Computed values

amorphous-phase InGaZnO$_{4}$, In atom (bonded to 6 O; 3.65 Å from the defect) at an O vacancy (charge 0; the missing O was bonded to 1 In, 2 Ga and 1 Zn; nearest metals Ga at 1.5 Å, Ga at 1.7 Å, Zn at 2.2 Å, In at 2.4 Å and Ga at 3.5 Å); HSE06 on r2SCAN geometries (remark: such values missed their lab check, which had only other elements; a learned potential made the glass); ¹¹⁵In NQCC (C_Q): 175 MHz